Computed values

amorphous Si2N2O (NH2: 1.7 nm⁻², OH: 3.4 nm⁻², NH: 3.4 nm⁻²), surface N atom (bonded to 2 Si, and to C of the adsorbate; 2.7 Å below the adsorbate-free surface's top heavy atom) beside reacted CF2 (inserted into a surface Si-N bond), at a coverage of 0.85/nm² | r2SCAN+rVV10 (remark: one small patch, and a learned potential made the glass; the surface is metastable, as it has a lower form; other products may be lower) | shortest N-Si bond distance: 1.72 angstrom | longest N–Si bond: 1.77 angstrom | interatomic distance of the N-C bond (substrate to adsorbate): 1.40 angstrom